* Ni3Be (No. 221), (111) surface plane, no spin: PBE work function 4.96 eV
* fcc Au, (331) surface plane: PBE work function 5.02 eV; vs measured: Au (Fm-3m): work function 5.1 eV (photoelectric)
* SrOsSi (No. 129), (001) surface plane: PBE work function 2.50 eV
* HfZr2 (No. 12), (20-1) surface plane: r²SCAN work function 4.28 eV
* SrAc3 (No. 221), (111) surface plane: PBE work function 2.85 eV
* Ba2Ru (No. 225), (111) surface plane: PBE work function 2.22 eV
* CrB-type LuGa, (111) surface plane: PBE work function 3.88 eV
* Pd8P (No. 62), (012) surface plane: r²SCAN work function 5.01 eV
* La4In (No. 87), (101) surface plane: r2SCAN+rVV10 work function 2.78 eV
* Heusler Fe2TiSi, (311) surface plane, no spin: r²SCAN work function 3.68 eV
* YSi2 (No. 191), (20-21) surface plane: PBE work function 4.02 eV; vs measured: YSi2 (phase not stated): work function 3.26 eV
* WMnB (Pnma), (111) surface: r²SCAN work function 4.70 eV
* Ba2La2Ac2Rh11 (P-3m1), (0001) surface: PBE work function 1.70 eV
* B2 IrAl, (211) surface plane: r²SCAN work function 4.62 eV
* B2 ThAs, (110) surface plane: PBE work function 3.19 eV
* AcThN2 (No. 166), (10-17) surface plane: r²SCAN work function 2.33 eV